pristine TiN(100), reaction Ru(dmbd)(CO)3 → Ru(dmbd)(CO)2* + CO* (Ru(dmbd)(CO)3 = tricarbonyl(2,3-dimethylbutadiene)ruthenium) at a full inhibitor layer of acetylacetone (enol) (bound by Hacac → C5H7O2* + ½ H2; 3.4 per nm²), 1.78 nm² slab cell, gas phase at 10 Pa by transition-state theory on optB88-vdW//r2SCAN+rVV10 (remark: not checked against measurements; from a constrained structure, not a true saddle; its electronic state is in doubt; the final products' energy is unknown; with estimated vibrations) => log10 of the net rate per site in s⁻¹, ignoring competing reactions (150 °C) -41.1, log10 of the net rate per site in s⁻¹, ignoring competing reactions (250 °C) -33.8, log10 of the net rate per site in s⁻¹, ignoring competing reactions (350 °C) -28.8
amorphous SiO2 with 4.1 OH/nm², reaction O-H* + Ru(dmbd)(CO)3 → O-Ru(CO)3(dmbd·H)* (Ru(dmbd)(CO)3 = tricarbonyl(2,3-dimethylbutadiene)ruthenium) at a full inhibitor layer of trimethoxy(propyl)silane (bound by Si(nPr)(OMe)3 + H* → SiC5H13O2* + CH4O; 2.8 per nm²), less one molecule per cell,, 1.45 nm² slab cell, gas phase at 10 Pa by transition-state theory on rev-vdW-DF2//r2SCAN+rVV10 (remark: not checked against measurements; an unconfirmed saddle; one patch of a glass that a learned potential made; the product can fall back, so it assumes a further step that takes 1 s; the slab has a lower form; with estimated vibrations) => log10 of the net rate per site in s⁻¹, ignoring competing reactions (150 °C) -23.0, log10 of the net rate per site in s⁻¹, ignoring competing reactions (250 °C) -21.8, log10 of the net rate per site in s⁻¹, ignoring competing reactions (350 °C) -20.9
bare Mo(110) surface, reaction Ru(tmm)(CO)3 → Ru(tmm)(CO)2* + CO* (Ru(tmm)(CO)3 = tricarbonyl(trimethylenemethane)ruthenium) at a full inhibitor layer of butylphosphonic acid (bound by BuPO3H2 → PC4H10O3* + ½ H2; 5.9 per nm²), 1.54 nm² slab cell, gas phase at 10 Pa by transition-state theory on optB88-vdW//r2SCAN+rVV10 (remark: not checked against measurements; a surface atom is drawn up, over an unknown barrier; from a constrained structure, not a true saddle; its electronic state is in doubt; the final products' energy is unknown; the inhibitors move aside, over an unknown barrier; with estimated vibrations) => log10 of the net rate per site in s⁻¹, ignoring competing reactions (150 °C) -118.0, log10 of the net rate per site in s⁻¹, ignoring competing reactions (250 °C) -96.0, log10 of the net rate per site in s⁻¹, ignoring competing reactions (350 °C) -81.0
amorphous HfO2 with 6.7 OH/nm², reaction AsH3 → AsH2* + H*, 1.19 nm² slab cell, gas phase at 10 Pa by transition-state theory on optB88-vdW//r2SCAN+rVV10 (remark: r2SCAN+rVV10 missed its lab check on sticking probabilities; one patch of a glass that a learned potential made; the product can fall back, so it assumes a further step that takes 1 s; with estimated vibrations) => log10 of the net rate per site in s⁻¹, ignoring competing reactions (150 °C) -28.5, log10 of the net rate per site in s⁻¹, ignoring competing reactions (250 °C) -25.3, log10 of the net rate per site in s⁻¹, ignoring competing reactions (350 °C) -23.2, log10 of the net rate per site in s⁻¹, ignoring competing reactions (450 °C) -21.6
bare Ru(0001) surface, reaction Ru(tmm)(CO)3 → Ru(tmm)(CO)2* + CO* (Ru(tmm)(CO)3 = tricarbonyl(trimethylenemethane)ruthenium) at a full inhibitor layer of butylamine (bound by BuNH2 → C4H10N* + ½ H2; 2.5 per nm²), less one molecule per cell,, 1.57 nm² slab cell, gas phase at 10 Pa by transition-state theory on r2SCAN+rVV10 (remark: not checked against measurements; the product can fall back, so it assumes a further step that takes 1 s; with estimated vibrations) => log10 of the net rate per site in s⁻¹, ignoring competing reactions (150 °C) 1.6, log10 of the net rate per site in s⁻¹, ignoring competing reactions (250 °C) 1.3, log10 of the net rate per site in s⁻¹, ignoring competing reactions (350 °C) 1.1
a-Si3N4 with an areal density of 4.3 per nm² for NH2 and 4.3 per nm² for NH, reaction N-H* + HfCl4 → N-HfCl3* + HCl at a full inhibitor layer of acetylacetone (enol) (bound by Hacac + NH2* → C5H7O2* + NH3; 3.4 per nm²), less one molecule per cell,, 1.16 nm² slab cell, gas phase at 10 Pa by transition-state theory on optB88-vdW//r2SCAN+rVV10 (remark: not checked against measurements; from a constrained structure, not a true saddle; its edge-sharing tetrahedra may be unusually reactive; one patch of a glass that a learned potential made; the separated products may be too high; the slab has a lower form; with estimated vibrations) => log10 of the net rate per site in s⁻¹, ignoring competing reactions (150 °C) -8.3, log10 of the net rate per site in s⁻¹, ignoring competing reactions (250 °C) -3.7, log10 of the net rate per site in s⁻¹, ignoring competing reactions (350 °C) -2.5
bare W(110) surface, reaction Ru(C6H6)(chd) → C12H13Ru* + H* (by C-H scission; Ru(C6H6)(chd) = (benzene)(1,3-cyclohexadiene)ruthenium), 1.13 nm² slab cell, gas phase at 10 Pa by transition-state theory on rev-vdW-DF2//r2SCAN+rVV10 (remark: this method missed its lab check on sticking probabilities; crowded by its periodic images; the adsorbed molecule has a nearly broken bond) => log10 of the net rate per site in s⁻¹, ignoring competing reactions (150 °C) 1.2, log10 of the net rate per site in s⁻¹, ignoring competing reactions (250 °C) 3.4, log10 of the net rate per site in s⁻¹, ignoring competing reactions (350 °C) 4.1, log10 of the net rate per site in s⁻¹, ignoring competing reactions (450 °C) 4.1
Si(100)-(2×1):H with one H per dimer atom, reaction Si-H* + SiH3(NSi2H6) → Si-NSi2H6* + SiH4, 1.18 nm² slab cell, gas phase at 10 Pa by transition-state theory on rev-vdW-DF2//r2SCAN+rVV10 (remark: this method missed its lab check on sticking probabilities; the saddle covers only part of the step; with estimated vibrations) => log10 of the net rate per site in s⁻¹, ignoring competing reactions (150 °C) -16.4, log10 of the net rate per site in s⁻¹, ignoring competing reactions (250 °C) -13.7, log10 of the net rate per site in s⁻¹, ignoring competing reactions (350 °C) -11.8, log10 of the net rate per site in s⁻¹, ignoring competing reactions (450 °C) -10.4
amorphous Al2O3 with 7.2 OH per nm², reaction WF6 → WF5* + F* at a full inhibitor layer of aniline (bound by aniline + OH* → C6H6N* + H2O; 4.5 per nm²), less one molecule per cell,, 1.11 nm² cell, gas at 10 Pa by transition-state theory on optB88-vdW//r2SCAN+rVV10 (remark: not checked against measurements; an unconfirmed saddle; one patch of a glass that a learned potential made; the product can fall back, so it assumes a further step that takes 1 s; the slab has a lower form; with estimated vibrations) => log10 of the net rate per site in s⁻¹, ignoring competing reactions (250 °C) -11.2, log10 of the net rate per site in s⁻¹, ignoring competing reactions (400 °C) -10.8, log10 of the net rate per site in s⁻¹, ignoring competing reactions (550 °C) -11.2
amorphous TiO2 with 4.1 OH/nm², reaction O-H* + Hf(NMe2)4 → O-Hf(NMe2)3* + HNMe2 (Hf(NMe2)4 = tetrakis(dimethylamido)hafnium) at a full inhibitor layer of butanethiol (bound by BuSH + OH* → C4H9S* + H2O; 2.7 per nm²), 1.46 nm² slab cell, gas phase at 10 Pa by transition-state theory on HSE06-D3(BJ)//r2SCAN+rVV10 (remark: not checked against measurements; a lower path may exist; a surface atom is drawn up, over an unknown barrier; from a constrained structure, not a true saddle; one patch of a glass that a learned potential made; the top may be a constrained point on the way into the layer; with estimated vibrations) => log10 of the net rate per site in s⁻¹, ignoring competing reactions (150 °C) -3.2, log10 of the net rate per site in s⁻¹, ignoring competing reactions (250 °C) -1.0, log10 of the net rate per site in s⁻¹, ignoring competing reactions (350 °C) -1.8
bare Cu(111), reaction Hf(NMe2)4 → C8H23HfN4* + H* (by C-H scission; Hf(NMe2)4 = tetrakis(dimethylamido)hafnium) at a full inhibitor layer of hexanethiol (bound by HexSH → C6H13S* + ½ H2; 6.1 per nm²), 1.48 nm² cell, gas at 10 Pa by transition-state theory on r2SCAN+rVV10 (remark: not checked against measurements; a surface atom is drawn up, over an unknown barrier; an inhibitor lifts off the surface, over an unknown barrier; from a constrained structure, not a true saddle; includes a rearrangement of the surface; the final products' energy is unknown; with estimated vibrations) => log10 of the net rate per site in s⁻¹, ignoring competing reactions (150 °C) -52.7, log10 of the net rate per site in s⁻¹, ignoring competing reactions (250 °C) -43.7, log10 of the net rate per site in s⁻¹, ignoring competing reactions (350 °C) -37.5
hydroxylated m-ZrO2(-111) surface (4.5 bridging OH/nm²), reaction HfCp2Cl2 → Hf(C5H5)2Cl* + Cl* (HfCp2Cl2 = dichlorobis(cyclopentadienyl)hafnium), 1.33 nm² slab cell, gas phase at 10 Pa by transition-state theory on r2SCAN+rVV10 (remark: this method missed its lab check on sticking probabilities; includes a rearrangement of the surface; the product can fall back, so it assumes a further step that takes 1 s) => log10 of the net rate per site in s⁻¹, ignoring competing reactions (150 °C) 3.6, log10 of the net rate per site in s⁻¹, ignoring competing reactions (250 °C) 2.8, log10 of the net rate per site in s⁻¹, ignoring competing reactions (350 °C) 0.4, log10 of the net rate per site in s⁻¹, ignoring competing reactions (450 °C) -1.7
OH-terminated 4H-SiC(0001) (one OH per surface Si atom), reaction O-H* + Hf(NMe2)4 → O-Hf(NMe2)3* + HNMe2 (with further changes of bonds; Hf(NMe2)4 = tetrakis(dimethylamido)hafnium), 0.98 nm² slab cell, gas phase at 10 Pa by transition-state theory on r2SCAN+rVV10 (remark: this method missed its lab check on sticking probabilities; includes a surface proton's move; no saddle was found; on the hexagonally stacked one of this polytype's two terraces; other bonds change too) => log10 of the net rate per site in s⁻¹, ignoring competing reactions (150 °C) 4.1, log10 of the net rate per site in s⁻¹, ignoring competing reactions (250 °C) 3.7, log10 of the net rate per site in s⁻¹, ignoring competing reactions (350 °C) 2.1, log10 of the net rate per site in s⁻¹, ignoring competing reactions (450 °C) 0.8